DFT results

## cubic Lu6Al2N (space group Fm-3m)
PET-OMAD-S (machine-learned potential) results
energy of formation: -0.60 eV per atom